| formula | space group | system | experimental value | functional | result |
|---|---|---|---|---|---|
| SnGeS2 | R-3m | - | - | PBE | E_f -0.3 eV atom⁻¹ |
| Ta3Nb2N5 | Amm2 | - | - | MACE-MPA-0 (machine-learned potential) | E_f -1.1 eV atom⁻¹ |
| InGa3Al2N6 | Pm | - | - | r2SCAN | electron band mass 0.20 m_e |
| rubidium hexafluorostannate(IV) | P-3m1 | - | - | PBE | compression modulus 22 GPa |
| TaRhIr2 | P4/mmm | - | - | PBEsol | ρλ perpendicular to the c-axis 11.16 10⁻¹⁶ Ω m²; ρλ figure of merit for c-axis transport 12.97 10⁻¹⁶ Ω m² |
| paraelectric lithium metaniobate | - | under an applied pressure of 3 GPa | - | PBEsol | electron band mass 0.59 m_e |
| Sn2GeSiO8 | Cmmm | -3% uniaxial strain along [010] | - | PBEsol | electron band mass 0.23 m_e |
| PbAs2O6 | P-31m | - | - | MACE-MPA-0 (machine-learned potential) | elastic stiffness constant C44 39.18 GPa; Hill-averaged Poisson ratio 0.284; longitudinal wave speed c_L in a polycrystal 5.268 km s⁻¹; transverse elastic wave velocity in the polycrystal 2.894 km s⁻¹; Debye temperature from elastic wave velocities 405.1 K |
| wurtzite ZnO | P63mc | - | band gap = 3.37 eV (300 K) | HSE06@PBE | theoretical electronic band gap 2.7 eV |
| V3PdCu3Mg | P4mm | -1.2% isotropic strain within the (001) plane | - | PBEsol | strain energy per atom 1.867 meV per atom; average in-plane stress (tensile positive) -1.870 GPa |
| Mn2AlBi3 | P-6m2 | under an applied pressure of 9 GPa | - | PBEsol | atomic volume 21 Å³/atom |
| Hf3ZrO8 | P-1 | P-1 order with 46% unlike pairs | - | MACE-MPA-0 (machine-learned potential) | atomic volume 12 Å³/atom |